We ran r2SCAN+rVV10 on Cs1 Mg1 P1 [P4/nmm] and found that its hole effective mass in the heaviest direction is 11.03 m0, its splitting between the top two valence bands at the VBM is 0.00 eV, its minimum CB to CB+1 separation ΔE_min around the CBM is 0.62 eV, its smallest energy separation to the next band among states near the valence band maximum is 0.00 eV, its abs(Ec↑ − Ec↓) is 0.00 eV and its magnitude of the exchange splitting of the valence band edge is 0.00 eV.

We ran r2SCAN meta-GGA on rock-salt CdS and found that its hole effective mass in the heaviest direction is 0.52 m0, its splitting between the top two valence bands at the VBM is 0.00 eV, its min[E_CB2(k) − E_CB1(k)] for k near the CBM is 5.00 eV and its smallest energy separation to the next band among states near the valence band maximum is 0.00 eV. As measured, CdS (P63mc) has a hole mass of 0.8 m_e (300 K).

We ran r2SCAN meta-GGA on Hg2 Mo1 O4 [Cmcm] and found that its hole effective mass in the heaviest direction is 2.13 m0, its splitting between the top two valence bands at the VBM is 0.72 eV, its minimum CB to CB+1 separation ΔE_min around the CBM is 0.80 eV, its smallest energy separation to the next band among states near the valence band maximum is 0.57 eV, its abs(Ec↑ − Ec↓) is 0.00 eV and its magnitude of the exchange splitting of the valence band edge is 0.00 eV.

When As3 Ba2 Cd2 [C2/m] is calculated with r2SCAN+rVV10, the hole effective mass in the heaviest direction is 6.42 m0, the splitting between the top two valence bands at the VBM is 0.58 eV, the minimum CB to CB+1 separation ΔE_min around the CBM is 0.42 eV, the smallest energy separation to the next band among states near the valence band maximum is 0.39 eV, the max(⟨me*⟩, ⟨mh*⟩) is 0.42 m0 and the electron–hole directional contrast is 4.2.

We ran r2SCAN meta-GGA on LiMgN [Pnma] and found that its hole effective mass in the heaviest direction is 4.85 m0, its splitting between the top two valence bands at the VBM is 0.08 eV, its minimum CB to CB+1 separation ΔE_min around the CBM is 0.00 eV and its smallest energy separation to the next band among states near the valence band maximum is 0.00 eV.

We ran r2SCAN+rVV10 on Bi2 Na1 S4 Tl1 [P2/m] and found that its hole effective mass in the heaviest direction is 0.17 m0, its splitting between the top two valence bands at the VBM is 2.13 eV, its minimum CB to CB+1 separation ΔE_min around the CBM is 0.51 eV, its smallest energy separation to the next band among states near the valence band maximum is 1.99 eV and its max(me*, mh*) over all directions is 0.25 m0.

We ran r2SCAN+rVV10 on CdCl2 [R-3m] and found that its hole effective mass in the heaviest direction is 2.457 m0, its splitting between the top two valence bands at the VBM is 0.09 eV and its mean in-plane effective mass of holes mh* is 2.46 m0.

When defect chalcopyrite CdIn2Se4 [I-4] is calculated with r2SCAN+rVV10, the hole effective mass in the heaviest direction is 0.83 m0, the splitting between the top two valence bands at the VBM is 0.00 eV, the minimum CB to CB+1 separation ΔE_min around the CBM is 1.70 eV, the smallest energy separation to the next band among states near the valence band maximum is 0.00 eV and the max(⟨me*⟩, ⟨mh*⟩) is 0.78 m0.